Formula & Symmetry & Functional & Result \\
\hline
C6H8Cl2N2O2Zn & Pc & r2SCAN+rVV10 shifted to the HSE06 gap & real part of the refractive index at 589 nm with the electric field 43° off the a axis 1.59; n (E ∥ b, λ = 589 nm) 1.69; refractive index n for 589 nm light polarised at 30° to the c axis 1.75 \\
farringtonite-type cobalt phosphate & - & r2SCAN+U shifted to the HSE06 gap & photon energy hν at the 1 per micron onset of direct absorption 4.87 eV; calculated absorption onset relative to the band gap 0.14 eV; photon energy hν at the 10 per micron onset of direct absorption 5.98 eV; linear absorption coefficient (direct transitions, 589 nm) 0.00 per μm; maximum theoretical PV efficiency for a 0.5-micrometer-thick absorber (direct absorption only) 0.0 % \\
BiCrGeO$_5$ & P$\bar{1}$, no. 2 & r2SCAN+U & nearest-neighbour Ge–O distance 1.74 angstrom; nearest-neighbour Cr–O distance 1.92 angstrom; nearest-neighbour Bi–O distance 2.14 angstrom \\
BaSrMgAg & F-43m & DFT (r2SCAN) & mean atoms-in-molecules (AIM) charge on Ba 0.97 e; mean atoms-in-molecules (AIM) charge on Sr 1.19 e; mean atoms-in-molecules (AIM) charge on Mg -0.77 e; mean atoms-in-molecules (AIM) charge on Ag -1.39 e \\
Hf2ZrCo & P4/mmm & DFT (r2SCAN) & nearest-neighbour Hf–Co distance 2.76 angstrom; nearest-neighbour Hf–Zr distance 3.15 angstrom \\
O$_2$RbSb & C2/c, no. 15 & DFT (r2SCAN) & shear modulus of elasticity 15.2 GPa; Young's modulus (Y) 38.5 GPa; negative ratio of transverse to axial strain 0.27; mass density 4.71 g/cm³; K 21.0 GPa; universal anisotropy 3.9 \\
Hf$_6$NbZn$_5$ & Immm, no. 71 & DFT (r2SCAN) & atomic volume 18.2 Å³/atom \\
BCo$_6$Nb$_2$ & Fm$\bar{3}$m, no. 225 & DFT (r2SCAN) & imaginary dielectric function ε$_2$ (interband only) at 0.5 eV 54; imaginary dielectric function ε$_2$ (interband only) at 0.75 eV 38; imaginary dielectric function ε$_2$ (interband only) at 1 eV 36; imaginary dielectric function ε$_2$ (interband only) at 1.25 eV 32; imaginary dielectric function ε$_2$ (interband only) at 1.5 eV 41; imaginary dielectric function ε$_2$ (interband only) at 2 eV 42 \\
Co$_3$Ga$_2$MnV$_2$ & Pn$\bar{3}$m, no. 224 & DFT (r2SCAN) & density of states at the Fermi level 0.27 per eV per atom \\
MgRh8 & I4/mmm & DFT (r2SCAN) & atomic volume 14.0 Å³/atom \\
AsKSnTe$_3$ & P2$_1$/m, no. 11 & r2SCAN+rVV10 & 3p orbital population per K atom (occupied states) 6.0; normalized first moment of the occupied K 3p projected density of states about the VBM -15.12 eV; 5s orbital population per Sn atom (occupied states) 1.6; normalized first moment of the occupied Sn 5s projected density of states about the VBM -6.90 eV; 5p orbital population per Sn atom (occupied states) 2.3; normalized first moment of the occupied Sn 5p projected density of states about the VBM -3.85 eV \\
Ni$_2$Pt$_6$Rh & C2/m, no. 12 & DFT (r2SCAN) & total magnetic moment per atom 0.00 μB/atom \\